DFT results

With transition-state theory on ωB97M-V//r²SCAN+rVV10, we obtain for the reaction [C7H5O2]* + Hf(NMe2)4 → NMe2* + [C7H5O2]Hf(NMe2)3 (Hf(NMe2)4 = tetrakis(dimethylamido)hafnium) at a full inhibitor layer of benzoic acid (bound by PhCOOH + NH2* → C7H5O2* + NH3; 4.3 per nm²), less one molecule per cell, on a-Si3N4 surface bearing 4.3 NH2 groups and 4.3 NH groups per nm² (1.16 nm² cell, gas at 10 Pa) (remark: not checked against measurements; from a constrained structure, not a true saddle; its edge-sharing tetrahedra may be unusually reactive; one patch of a glass that a learned potential made; the slab has a lower form; with estimated vibrations) a base-10 logarithm of the unimolecular rate constant from the adsorbed state in s⁻¹ at 250 °C of -29.7.
With transition-state theory on rev-vdW-DF2//r²SCAN+rVV10, we obtain for the reaction Ru(chd)(cymene·H)* + H2 → Ru(cymene·H)(H2)* + chd on amorphous WO3 with 4.1 OH per nm² (a model of tungsten's native oxide), carrying the product of O-H* + Ru(cymene)(chd) → O-Ru(chd)(cymene·H)* (1.46 nm² cell, gas at 10 Pa) (remark: not checked against measurements; a higher saddle may lie on the way; a lower path may exist; an unconfirmed saddle; from a constrained structure, not a true saddle; one patch of a glass that a learned potential made; with estimated vibrations) a log10(r_net / s⁻¹) per site at 150 °C, competing reactions neglected of -10.2, a log10(r_net / s⁻¹) per site at 250 °C, competing reactions neglected of -7.4, a log10(r_net / s⁻¹) per site at 350 °C, competing reactions neglected of -5.6 and a log10(r_net / s⁻¹) per site at 450 °C, competing reactions neglected of -4.2.
With optB88-vdW//r²SCAN+rVV10, we obtain for the reaction RuH(dmpd)* + H2 → RuH2* + Hdmpd on Si(100)-(2×1), with one H on each dimer atom, carrying the product of Si-H* + Ru(dmpd)2 → Si-Ru(dmpd)* + Hdmpd (with further changes of bonds) (1.18 nm² cell) (remark: not checked against measurements; a higher saddle may lie on the way; other bonds change too; the precursor's own reaction is doubtful) a transition-state level, with the zero of energy at the separated reactants of 0.86 eV.
Calculations on the reaction Hf(NMe2)4 → HfC8H24N4(H)* (in which the surface's O-H bond parts, with what it took from the surface in brackets; Hf(NMe2)4 = tetrakis(dimethylamido)hafnium) at a full inhibitor layer of isopropanol (bound by iPrOH + OH* → C3H7O* + H2O; 5.0 per nm²), less one molecule per cell, on a-HfO2 (6.7 OH/nm²) (1.19 nm² cell, gas at 10 Pa) with transition-state theory on rev-vdW-DF2//r²SCAN+rVV10 (remark: not checked against measurements; one patch of a glass that a learned potential made; with estimated vibrations) yield an Arrhenius activation energy of the surface reaction starting from the adsorbed state at 250 °C of 1.10 eV, a base-10 logarithm of the unimolecular rate constant from the adsorbed state in s⁻¹ at 250 °C of -0.7 and a lg(r_f / s⁻¹) per site, reverse reaction excluded, T = 250 °C of -13.1.
Calculations on the reaction Cl* + Si3H8 → SiH3* + SiH2(SiH3)Cl on (2×1)-reconstructed Si0.5Ge0.5(100) with each dimer atom capped by one Cl (1.22 nm² cell) with r²SCAN+rVV10 (remark: not checked against measurements; one random arrangement of the alloy) yield a reaction energy from the separated reactants to the adsorbed products of -0.77 eV, an energy of the separated products relative to the separated reactants of -0.62 eV and an energy cost of desorbing the volatile by-product of 0.15 eV.
With transition-state theory on r²SCAN+rVV10, we obtain for the reaction C4H11O3Si* + H2 → Si(nBu)(OH)3 + H* at a full inhibitor layer of butyltrihydroxysilane (bound by Si(nBu)(OH)3 → SiC4H11O3* + H*; 2.8 per nm²) on model SiOCH: methylated a-SiO2, 2.8 Si-CH3 nm⁻², 1.4 OH nm⁻² (1.45 nm² cell, gas at 10 Pa) (remark: this method missed its lab check on layers' densities and losses; one patch of a glass that a learned potential made; the slab may have a lower form) a log10(r_net / s⁻¹) per site at 150 °C, competing reactions neglected of -27.8, a log10(r_net / s⁻¹) per site at 250 °C, competing reactions neglected of -22.0, a log10(r_net / s⁻¹) per site at 350 °C, competing reactions neglected of -18.0 and a log10(r_net / s⁻¹) per site at 450 °C, competing reactions neglected of -15.2.
Calculations on the reaction MoO2Cl2 → MoO2Cl* + Cl* at a full inhibitor layer of butanethiol (bound by BuSH + OH* → C4H9S* + H2O; 5.7 per nm²), less one molecule per cell, on native oxide of Co metal (wurtzite CoO(0001) model, 5.7 bridging OH groups per nm²) (1.40 nm² cell, gas at 10 Pa) with transition-state theory on HSE06-D3(BJ)//r²SCAN+rVV10 (remark: not checked against measurements; a product has no bond to the surface, and might desorb; a surface atom is drawn up, over an unknown barrier; from a constrained structure, not a true saddle; the product can fall back, so it assumes a further step that takes 1 s; the top may be a constrained point on the way into the layer; with estimated vibrations) yield a log10(r_net / s⁻¹) per site at 250 °C, competing reactions neglected of -3.4, a log10(r_net / s⁻¹) per site at 400 °C, competing reactions neglected of -5.1 and a log10(r_net / s⁻¹) per site at 550 °C, competing reactions neglected of -6.5.
With r²SCAN+rVV10, we obtain for bis(ethylcyclopentadienyl)ruthenium adsorbed on a full inhibitor layer of 2,2,6,6-tetramethyl-3,5-heptanedione (enol) (bound by Hthd → C11H19O2* + ½ H2; 1.7 per nm²) on clean (100) surface of TiN (1.78 nm² cell) (remark: its electronic state is in doubt) a minimum distance between hydrogen atoms of the molecule and hydrogen atoms of the inhibitors of 2.22 angstrom, a vertical distance of the precursor's Ru above the undisturbed layer's highest heavy atom of 2.3 angstrom and a total Bader charge of the adsorbed molecule of 0.01 e.
With r²SCAN+rVV10, we obtain for the reaction Ir(MeCp)(chd) → C12H14Ir* + H* (by C-H scission; Ir(MeCp)(chd) = (1,3-cyclohexadiene)(methylcyclopentadienyl)iridium) on clean Cu(111) (0.88 nm² cell) (remark: this method missed its lab check on barriers) a ΔE‡ (from the adsorbed state) of 1.04 eV and a transition-state level, with the zero of energy at the separated reactants of 0.12 eV.
Calculations on Si(NCO)4 adsorbed on a full inhibitor layer of aniline (bound by aniline → C6H6N* + ½ H2; 2.6 per nm²) on clean Mo(110) (1.54 nm² cell) with optB88-vdW//r²SCAN+rVV10 (remark: not checked against measurements) yield a molecular adsorption energy, E(surface + molecule) − E(surface) − E(molecule) of -0.86 eV.
With transition-state theory on rev-vdW-DF2//r²SCAN+rVV10, we obtain for the reaction O-[C4H12NSi]* + Ru(EtCp)2 → O-Ru(EtCp)* + [C4H12NSi]EtCp (Ru(EtCp)2 = bis(ethylcyclopentadienyl)ruthenium) at a full inhibitor layer of bis(dimethylamino)dimethylsilane (bound by SiMe2(NMe2)2 + H* → SiC4H12N* + C2H7N; 1.9 per nm²) on amorphous-like RuO2 layer on Ru(0001) with 3.8 surface OH per nm² (modelling Ru's native oxide) (1.57 nm² cell, gas at 10 Pa) (remark: not checked against measurements; from a constrained structure, not a true saddle; its electronic state is in doubt; one patch of a glass that a learned potential made; with estimated vibrations) a base-10 logarithm of the unimolecular rate constant from the adsorbed state in s⁻¹ at 250 °C of -37.4.
With transition-state theory on rev-vdW-DF2//r²SCAN+rVV10, we obtain for MoF6 adsorbed on (0001) surface of ruthenium with all fcc hollow sites occupied by hydrogen atoms (1.01 nm² cell) (remark: not checked against measurements; a structure isn't fully relaxed; another reaction may be faster) an Arrhenius E_a for molecular desorption at 250 °C of 0.37 eV, a log10 of the molecular desorption rate constant in s⁻¹ at 150 °C of 10.6, a log10 of the molecular desorption rate constant in s⁻¹ at 250 °C of 11.5, a log10 of the molecular desorption rate constant in s⁻¹ at 350 °C of 12.0 and a log10 of the molecular desorption rate constant in s⁻¹ at 450 °C of 12.4.
Calculations on the reaction O-H* + MoO2Cl2 → O-MoO2Cl* + HCl on GaN(0001) with 3/4 ML OH and 1/4 ML H2O on the top-layer Ga atoms (1.05 nm² cell, gas at 10 Pa) with transition-state theory on optB88-vdW//r²SCAN+rVV10 (remark: not checked against measurements; other bonds change too; the polar slab has an unscreened field; the slab has a lower form) yield a k_B T² d ln k_des/dT for the gaseous product at 250 °C of 0.32 eV and a lg(k_des/s⁻¹) for gaseous product desorption, T = 250 °C of 12.5.
Calculations on the reaction [C4H9S]* + Mo(NMe2)4 → NMe2* + [C4H9S]Mo(NMe2)3 (Mo(NMe2)4 = tetrakis(dimethylamido)molybdenum) at a full inhibitor layer of butanethiol (bound by BuSH → C4H9S* + ½ H2; 6.1 per nm²), less one molecule per cell, on clean W(110) (1.48 nm² cell, gas at 10 Pa) with transition-state theory on rev-vdW-DF2//r²SCAN+rVV10 (remark: not checked against measurements; from a constrained structure, not a true saddle; the final products' energy is unknown; the reference layer relaxed to a lower form; with estimated vibrations) yield a log10(r_net / s⁻¹) per site at 150 °C, competing reactions neglected of -70.3, a log10(r_net / s⁻¹) per site at 250 °C, competing reactions neglected of -58.1 and a log10(r_net / s⁻¹) per site at 350 °C, competing reactions neglected of -49.7.
Calculations on the reaction C5H14NSi* → CH2* + C4H12NSi* at a full inhibitor layer of (dimethylamino)trimethylsilane (bound by SiMe3(NMe2) → SiC5H14N* + ½ H2; 0.9 per nm²) on clean NiSi(010) (Pnma setting, b the shortest axis) (1.13 nm² cell) with transition-state theory on r²SCAN+rVV10 (remark: this method missed its lab check on layers' densities and losses; the slab has a lower form; with estimated vibrations) yield an E_a(forward, 250 °C) in the Arrhenius rate law of 2.04 eV, a log10 of the forward-reaction A-factor (in 1/s) at 250 °C of 13.3, a log10(k_f/s⁻¹) at 250 °C of -6.3 and a lg(r_f / s⁻¹) per site, reverse reaction excluded, T = 250 °C of -6.3.
With rev-vdW-DF2//r²SCAN+rVV10, we obtain for the reaction Mo(MeCp)(CO)(NO)* + H2 → MoH(CO)(NO)* + MeCpH on AlN(0001), with NH2 on three in four of the top Al atoms and NH3 on the rest, carrying the product of Mo(MeCp)(CO)2(NO) → Mo(MeCp)(CO)(NO)* + CO (1.00 nm² cell) (remark: not checked against measurements; the polar slab has an unscreened field; the reference surface relaxed to a lower form) a transition-state level, with the zero of energy at the separated reactants of 1.35 eV and an energy of the separated products relative to the separated reactants of 1.73 eV.
With transition-state theory on HSE06-D3(BJ)//r²SCAN+rVV10 (no better than guessing on published processes), we obtain for the initial uptake of bis(tert-butylimido)bis(dimethylamido)molybdenum with no inhibitor on H-terminated Si(100)-(2×1) (one H per dimer atom) vs. a-SiO2 (4.1 OH/nm²) (precursor at 10 Pa) (remark: r2SCAN+rVV10 missed its lab check on sticking probabilities; first steps on ideal surfaces, not a film's selectivity; one patch of a glass that a learned potential made; the limits are for a further step that takes 1 s or no time; the slab has a lower form; this approach missed its lab check on selectivity; uptake on H-terminated Si may be too high; uptake on SiO2 may be too high) a lower bound on log10 of the ratio of the uptake rate on H-terminated Si to that on SiO2 at 150 °C of -4.1, a lower bound on log10 of the ratio of the uptake rate on H-terminated Si to that on SiO2 at 250 °C of -4.5, a lower bound on log10 of the ratio of the uptake rate on H-terminated Si to that on SiO2 at 350 °C of -4.7, an upper bound on log10 of the ratio of the uptake rate on H-terminated Si to that on SiO2 at 150 °C of -1.1, an upper bound on log10 of the ratio of the uptake rate on H-terminated Si to that on SiO2 at 250 °C of -2.1 and an upper bound on log10 of the ratio of the uptake rate on H-terminated Si to that on SiO2 at 350 °C of -2.7.
Calculations on the reaction HfCl4 → HfCl3* + Cl* on bare β-Mo2N(001) (1.44 nm² cell) with r²SCAN+rVV10 (remark: not checked against measurements; r2SCAN+rVV10's magnetism here may be an artefact; the product is barely a minimum; the slab has a lower form) yield a reaction energy from the separated reactants to the adsorbed products of -3.23 eV.
Calculations on the reaction Ru(acac)2(CO)2 → Ru(acac)2(CO)* + CO (Ru(acac)2(CO)2 = bis(acetylacetonato)dicarbonylruthenium) on amorphous TiO2 with 4.1 OH per nm² (1.46 nm² cell) with HSE06-D3(BJ)//r²SCAN+rVV10 (remark: r2SCAN+rVV10 missed its lab check on barriers; one patch of a glass that a learned potential made) yield a transition-state level, with the zero of energy at the separated reactants of -0.06 eV and a highest barrier measured from an on-path minimum of 1.64 eV.
With transition-state theory on r²SCAN+rVV10, we obtain for the reaction O-[C3H9Si]* + HfCl4 → O-HfCl3* + [C3H9Si]Cl at a full inhibitor layer of (dimethylamino)trimethylsilane (bound by SiMe3(NMe2) + H* → SiC3H9* + C2H7N; 2.8 per nm²), less one molecule per cell, on hydroxylated wz-ZnO(0001) slab with a bridging OH surface density of 5.6 nm⁻² (1.44 nm² cell, gas at 10 Pa) (remark: not checked against measurements; an unconfirmed saddle; the polar slab has an unscreened field; with estimated vibrations) a log10 of the pre-exponential factor for the reaction from the adsorbed state in s⁻¹ at 250 °C of 13.1 and a base-10 logarithm of the unimolecular rate constant from the adsorbed state in s⁻¹ at 250 °C of -10.0.
Calculations on the reaction Ru(acac)3 → Ru(acac)2* + acac* (Ru(acac)3 = tris(acetylacetonato)ruthenium) on clean Pt(111) (1.67 nm² cell, gas at 10 Pa) with transition-state theory on rev-vdW-DF2//r²SCAN+rVV10 (remark: this method missed its lab check on sticking probabilities; a higher saddle may lie on the way; a structure isn't fully relaxed; its electronic state is in doubt; the adsorbed molecule has a nearly broken bond; the product can fall back, so it assumes a further step that takes 1 s; the saddle may be that of another motion) yield a log10(r_net / s⁻¹) per site at 150 °C, competing reactions neglected of -1.8, a log10(r_net / s⁻¹) per site at 250 °C, competing reactions neglected of -1.4, a log10(r_net / s⁻¹) per site at 350 °C, competing reactions neglected of -1.3 and a log10(r_net / s⁻¹) per site at 450 °C, competing reactions neglected of -3.1.
With transition-state theory on r²SCAN+rVV10, we obtain for the reaction Ru(PhEt)(Et-chd) → Ru(PhEt)* + Et-chd (Ru(PhEt)(Et-chd) = (1-ethyl-1,4-cyclohexadiene)(ethylbenzene)ruthenium) on amorphous Al2O3 with 7.2 × 10¹⁴ F atoms/cm² (1.11 nm² cell, gas at 10 Pa) (remark: not checked against measurements; one patch of a glass that a learned potential made; the slab has a lower form) a k_B T² d ln k_des/dT for the gaseous product at 250 °C of 0.38 eV, a log10(ν_des / s⁻¹) of the gaseous product at 250 °C of 16.3 and a lg(k_des/s⁻¹) for gaseous product desorption, T = 250 °C of 12.6.
Calculations on the reaction Ru(C6H6)(chd) → C12H13Ru* + H* (by C-H scission; Ru(C6H6)(chd) = (benzene)(1,3-cyclohexadiene)ruthenium) on bare C54-TiSi2(001) (1.57 nm² cell) with r²SCAN+rVV10 (remark: the slab has a lower form) yield a C–H separation at the saddle point for the bond that breaks of 1.69 angstrom, a lower bound on the imaginary frequency of the transition state of 435 cm^-1 and a zero-point vibrational energy (ZPVE) correction to the transition-state energy vs separated reactants of -0.18 eV.
With transition-state theory on r²SCAN+rVV10, we obtain for the reaction O-H* + MoCl5 → O-MoCl4* + HCl at a full inhibitor layer of bis(dimethylamino)dimethylsilane (bound by SiMe2(NMe2)2 + H* → SiC4H12N* + C2H7N; 2.0 per nm²), less one molecule per cell, on a-MoO3 surface (4.1 OH nm⁻²) representing the native oxide of molybdenum (1.46 nm² cell, gas at 10 Pa) (remark: not checked against measurements; from a constrained structure, not a true saddle; one patch of a glass that a learned potential made; the reference layer relaxed to a lower form; the top may be a constrained point on the way into the layer; with estimated vibrations) a log10(r_net / s⁻¹) per site at 250 °C, competing reactions neglected of 4.1, a log10(r_net / s⁻¹) per site at 400 °C, competing reactions neglected of 4.1 and a log10(r_net / s⁻¹) per site at 550 °C, competing reactions neglected of 4.0.